- CdScRbF6 [P312, No. 149]: GGA-PBEsol bulk modulus K 28 GPa